transition-state theory on HSE06-D3(BJ)//r2SCAN+rVV10 gives the reaction O-H* + Ru(acac)2(CO)2 → O-Ru(acac)(CO)2* + Hacac (Ru(acac)2(CO)2 = bis(acetylacetonato)dicarbonylruthenium) at a full inhibitor layer of bis(dimethylamino)dimethylsilane (bound by SiMe2(NMe2)2 + H* → SiC4H12N* + C2H7N; 0.7 per nm²) on methylated amorphous SiO2 with 2.8 Si-CH3/nm² and 1.4 OH/nm² (model of SiOCH) (1.45 nm² cell, gas at 10 Pa) (remark: not checked against measurements; one patch of a glass that a learned potential made; the slab may have a lower form; with estimated vibrations) an Ea for desorption of the gaseous product (Arrhenius, 250 °C) of 1.03 eV and a 250 °C desorption rate constant of the gaseous product, as log10(k/s⁻¹) of 8.9.
PBEsol predicts that tetragonal (P42/nmc) ZrO2 (clamped to the polar phase's (001) plane at -2% biaxial strain, in its own lowest orientation) (remark: the same calculation in r2SCAN+rVV10 missed its lab check) has a mean static k value at fixed strain of 41.1, an out-of-plane static permittivity at fixed strain, fourfold axis in plane of 56.1, a smallest principal component of the clamped static dielectric tensor of 19.6, an intermediate principal value of the clamped static dielectric tensor of 47.6 and an ε_max^S (static, largest principal value) of 56.1.
optB88-vdW//rev-vdW-DF2 gives CH2* → CH* + H* on Hf/N-terminated HfN(100) (remark: not checked against measurements; the program warned about an electronic state) a reaction energy at infinite separation of the adsorbed species of 0.70 eV.
r2SCAN+rVV10 gives La/Nb co-substituted ZrO2 (monoclinic, P21/c) with cation fractions of 6.25% and 6.25%, respectively (clamped to the polar phase's (001) plane at +2% biaxial strain, in its own lowest orientation, one quasi-random Zr28La2Nb2O64 cell) a density (ρ) of 5.842 g/cm³ and an effective polar-mode frequency of 324 cm-1.
ωB97M-V//r2SCAN+rVV10 predicts that 1,3-dimethylimidazol-2-ylidene adsorbed on hydroxylated monoclinic HfO2(-111), with 2.3 terminal OH and 2.3 bridging OH per nm² (coverage 0.76 per nm², intact) (remark: not checked against measurements) has an E_slab+ads − E_slab − E_ads,free of -1.84 eV.
RPBE//rev-vdW-DF2 predicts that the elementary step SiClF* → SiF* + Cl* on Si-terminated MoSi2(10-11) (hexagonal phase) (remark: the surface itself rearranges) has an activation barrier relative to the adsorbed reactant of 0.53 eV.
PBE0-D3(BJ)//ωB97X-D3(BJ) gives gas-phase HfO(OH)⁺ production via e⁻ + HfO(OH)2 → HfO(OH)⁺ + OH + 2e⁻ (remark: not checked against measurements) a 0 K thermochemical threshold energy of 12.27 eV.
LAK on r2SCAN geometries predicts that an O atom (bonded to 3 In and 1 Ga; 3.92 Å from the defect) at interstitial H (charge -1; as a hydroxyl; nearest metals In at 2.5 Å, Zn at 2.6 Å, In at 2.7 Å, In at 2.7 Å and In at 3.0 Å) in amorphous In-Ga-Zn-O (In:Ga:Zn = 4:1:1) (remark: such values missed their lab check; a learned potential made the glass; it may ionize in a larger cell; metals trap two of the electrons, and in HSE06 such forms are almost never as stable as charge +1; the sign means little, as η is near 1) has a ¹⁷O QCC (C_Q) of -1.24 MHz.
r²SCAN gives the (32-52) twin grain boundary in WC-structure TaN (remark: not checked against measurements) a σGB (grain boundary energy) of 2.850 J/m2 and a grain-boundary free volume per unit area of 0.41 Å.
HSE06 + Boltzmann transport with a constant mean free path predicts that Ti6Ge5 (Ibam) (r2SCAN structure, axes c < a < b) (remark: not checked against measurements) has an orbital MR (B ⊥ I, Bλ = 100 T nm, three-axis average) of 4.7 %, an orbital MR (B ⊥ I, Bλ = 1000 T nm, three-axis average) of 97 %, a longitudinal Lorentz-force magnetoresistance Δρ/ρ0 (three-axis mean, B × mean free path = 100 T nm) of 2.2 % and a longitudinal Lorentz-force magnetoresistance Δρ/ρ0 (three-axis mean, B × mean free path = 1000 T nm) of 33 %.
ωB97M-V/C-PCM//B3LYP-D4 gives the aqueous cleavage of the Ge-O bond of GeH(GeH3)2-OH (a cluster model of germanium) by HCl (3 further explicit waters, etchant at 1 mol/L, its parts already together, associative path) (remark: this method missed its lab check) a ΔGRC relative to isolated reactants (T = 25 °C) of 12.7 kJ mol⁻¹, a G_rel of the 1st TS (Ge–Cl formation with 2-fold H transfer, 25 °C, separated reactants as reference) of 18.9 kJ mol⁻¹, a Gibbs free energy change for forming the intermediate adduct from the separated reactants at 25 °C of -13.5 kJ mol⁻¹ and a free energy of the product complex with respect to the isolated reactants at 25 °C of -13.2 kJ mol⁻¹.
ωB97M-V/SMD//B3LYP-D4 predicts that Ge–O bond cleavage in GeF3-OSiH3 (a cluster model of SiGe oxide) by H3PO4 in aqueous solution (3 further explicit waters, etchant at 1 mol/L, associative path) (remark: this method missed its lab check) has an electronic energy of INT4 (adduct) relative to the separated reactants of -110.7 kJ mol⁻¹, a ΔE_elec(separated reactants → TS5, Ge–O bond breaking) of -78.3 kJ mol⁻¹ and an electronic energy change from the isolated reactants to the product complex of -88.3 kJ mol⁻¹.
r²SCAN gives an O atom (neighbours Ga at 1.87 Å (which has 4 O), Zn at 2.07 Å (2 O), In at 2.16 Å (5 O), Zn at 2.17 Å (4 O); 3.56 Å from the defect) at an O vacancy holding one H (charge -1; as H on metal; the missing O was bonded to 1 Ga and 2 Zn; nearest metals Zn at 1.9 Å, Ga at 2.0 Å, Zn at 2.1 Å, Ga at 2.6 Å and Zn at 2.9 Å) in glassy InGaZnO4 (remark: such values missed their lab check; a learned potential made the glass; metals trap two of the electrons, and in HSE06 such forms are almost never as stable as charge +1; includes a lasting rearrangement of the glass) a ¹⁷O QCC (C_Q) of 3.28 MHz and an electric-field-gradient (EFG) asymmetry η of 0.49.
LAK + Boltzmann transport with a constant relaxation time predicts that WTe2 (Pmn21) (r2SCAN structure, axes a < b < c) (remark: the same calculation in r2SCAN missed its lab check on Hall coefficients for a constant mean free path; without dispersion, so weakly bound layers or chains may lie too far apart; its Fermi surface is small, so slight doping could change this greatly; so anisotropic that a polycrystal's value can lie far from the mean) has an ordinary RH at 295 K (H ∥ a, low-field limit, negative if electron-like) of -181 ×10⁻¹⁰ m³/C, a low-field Hall coefficient R0 for H ∥ b at T = 295 K of -202 ×10⁻¹⁰ m³/C, a low-field ordinary Hall coefficient RH at 295 K for B ∥ c of -142 ×10⁻¹⁰ m³/C and a direction-averaged initial slope dρ_H/dB of the ordinary Hall resistivity at 295 K (negative if electron-like) of -175 ×10⁻¹⁰ m³/C.
r2SCAN+rVV10 predicts that H2O2 adsorbate on a hydroxylated Y2O3(111) surface (bixbyite structure) with a bridging OH coverage of 3.1 per nm² (coverage 0.52 per nm², intact) (remark: at best metastable, as a reacted form is lower in r2SCAN+rVV10; a bond of the surface opens) has a net charge of the adsorbed species by Bader partitioning of -0.12 e and an adsorption-induced vacuum level shift of 0.37 eV.
r²SCAN predicts that a-InGaZnO (In:Ga:Zn = 2:1:2) with one O atom replaced by F (at an O site originally bonded to Ga at 1.78 Å, Ga at 1.91 Å, In at 2.15 Å) (remark: a learned potential made the glass; not checked against measurements; one site in one model) has a ΔE for filling V_O with ½F2 (q = 0 → +1, EF = E_CBM, negative if favorable) of -4.83 eV and a ΔE for filling V_O with ½F2 (q = +2 → +1, EF = E_CBM, negative if favorable) of -3.98 eV.